[HSE06] SrP [P-62m, no. 189]: calculated least direct gap = 1.86 eV
[r2SCAN] La5PbSi2O [I4/mcm]: volume = 28.8 Å³ per atom
[r2SCAN] ZnRhTa [Cmcm, no. 63], NSP calculation: density = 12.91 g/cm³, cohesive energy = 5.21 eV/atom, states at Fermi level = 0.87 per eV per atom
[r2SCAN+rVV10] In2GeSe5 [P-1]: formation energy = -0.47 eV per atom
[r2SCAN+rVV10] Bi2AuS [P4/mmm, no. 123], NSP calculation: volume = 24.8 Å³ per atom
[r2SCAN] GaMnB [Pnma, no. 62]: calculated band gap = 0.00 eV
[r2SCAN] Pd9Co3Te8 [C2, no. 5]: formation energy = -0.25 eV per atom
[r2SCAN] Ca3TlN3 [P4/mmm, no. 123]: volume = 17.0 Å³ per atom
[r2SCAN] Cr5C2Se [Cmmm, no. 65] (remark: the magnetic order is undecided): largest atomic moment = 3.67 μB, magnetisation = 0.76 T, size of the spin polarisation at Fermi level = 80 %
[r2SCAN] GaMn2Li2Te5 [P1, no. 1]: density = 4.52 g/cm³, cohesive energy = 3.03 eV/atom, states at Fermi level = 0.33 per eV per atom
[r2SCAN] Sc3LaSi3 [Pnma, no. 62] (remark: the magnetic order is undecided): magnetic moment = 0.00 μB per atom
[HSE06] Ruddlesden-Popper Fe2Sr3O6 [I4/mmm, no. 139]: calculated least direct gap = 3.60 eV, density = 5.16 g/cm³, energy above competing phases = -14 meV/atom
[r2SCAN+rVV10] VMn2Te5 [C2/m, no. 12]: volume = 26.4 Å³ per atom
[r2SCAN] In5KS8 [C2/m, no. 12]: formation energy = -0.88 eV per atom
[r2SCAN+rVV10] Bi2GeSe5 [P-3m1, no. 164]: magnetic moment = 0.00 μB per atom
[r2SCAN] TiBN2 [C2]: density = 3.64 g/cm³, energy above competing phases = 61 meV/atom, cohesive energy = 6.71 eV/atom, states at Fermi level = 0.22 per eV per atom